PBEsol gives substitutional B on Si sites at the CoSi(001)/TiN(111) interface (B20 CoSi, N-terminated TiN) (area per solute 1.15 nm², supercell with 6:15 surface cells, rotation angle 0°, in-plane strains in TiN of 1.5% and -2.4%) (remark: the same calculation in r2SCAN missed its lab check; an idealized interface, with no sites tried inside the TiN; the interface was relaxed in a higher electronic state) a Rice-Wang change in the work of separation per solute atom (negative if embrittling) (solute on the CoSi fracture surface) of 0.41 eV.

PBEsol predicts that As replacing Si at the coincidence-site interface joining the (001) face of B20 CoSi to the (0001) face of Ti (solute coverage 1 atom per 1.15 nm², 6:15 coincidence cell, 0° rotation, Ti strained 3.4% and -0.5%) (remark: the same calculation in r2SCAN missed its lab check; an idealized interface, with no sites tried inside the Ti; the partner has distorted; a lower structure may exist; a lower, rearranged form isn't counted; the interface was relaxed in a higher electronic state; the conductor would break within itself first) has a Rice-Wang change in the work of separation per solute atom (negative if embrittling) (solute on the Ti fracture surface) of 0.02 eV.

PBEsol predicts that Rh at the Σ13 (431)[-111] symmetric tilt grain boundary in bcc Mo (one solute atom per 1.01 nm²) (remark: only its sign in r2SCAN was checked against measurements) has a Rice-Wang change in the work of separation per solute atom (negative if embrittling) (solute at its most stable site on either fracture surface) of -0.25 eV.

RPBE predicts that the Si→Mn substitution at the coincident-site-lattice interface of C54 TiSi$_2$(001) and TaN(0001) (WC type, Ta-terminated) (solute coverage of one atom per 1.38 nm², surface unit cells matched 7:19, relative rotation 4.2°, -1.2% and -1.8% strain on TaN, a < b < c setting) (remark: the same calculation in r2SCAN missed its lab check; an idealized interface, with no sites tried inside the TaN; may depend strongly on the coverage; the conductor would break within itself first) has a Rice-Wang change in the work of separation per solute atom (negative if embrittling) (solute on the TiSi2 fracture surface) of 0.09 eV.